- monoclinic In₃GaSeS₃ (Pm), Pb on the In site (next to 1 In and 3 S), sublattice concentration 1/12: optPBE-vdW (remark: doubtful: it includes the strain energy of another functional's geometry) substitution energy 1.06 eV
- hexagonal CaCo₆Sb₄ (P6̄m2), Ge on the Sb site (9-fold site), sublattice concentration 1/12: DFT-PBEsol a-axis length 7.117 Å, c lattice constant 3.828 Å, average bond length at the dopant site (9 nearest neighbors) 2.386 Å, change in cell volume per atom -1.613 %
- tetragonal La₄Bi₃Te (I4/mmm), Ge on the Bi site (site 1 of 2), sublattice concentration 1/12: PET-OMat-S (machine-learned potential) substitution energy 0.35 eV
- hexagonal LaH₃O₃(0001) surface, 3.8 Å thick layer: DFT-HSE06 theoretical minimum direct energy gap 5.942 eV
- hexagonal Zr₂Si(101̄0) surface (P6̄2m), 12.7 Å thick layer: r²SCAN+SOC density of states within about 0.2 eV of the Fermi energy 0.823 states/eV per atom
- Ag4CuZn5 (P4/mmm), (101) surface, 11.5 Å film: DFT-HSE06 density of states within about 0.2 eV of the Fermi energy 0.221 states/eV per atom
- monoclinic Ba₂AlSnAs (P2₁/m): vdW-DF atomic volume 38.2 A^3/atom
- hexagonal ZrPtSi (P6₃mc): DFT-PBEsol density of states within about 0.2 eV of the Fermi energy 0.250 states/eV per atom, GH 77.35 GPa, VRH Young's modulus 202.1 GPa, C11 293.1 GPa, C12 147.7 GPa, C13 123.2 GPa